## Cs2ZnFe3F12 (C2/m)
r2SCAN+U results
mean Bader basin volume (Cs): 38.4 Å³
mean Bader basin volume (Zn): 8.4 Å³
mean Bader basin volume (Fe): 8.0 Å³
mean Bader basin volume (F): 14.8 Å³

## orthorhombic CuMgRhO4 (Imma, no. 74)
DFT-r2SCAN results
bulk over shear modulus: 3.03
longitudinal sound speed: 6.70 km/s
transverse sound speed: 3.21 km/s
mean sound speed: 3.61 km/s
Debye temperature: 487 K
minimum lattice thermal conductivity: 1.5 W/(m K)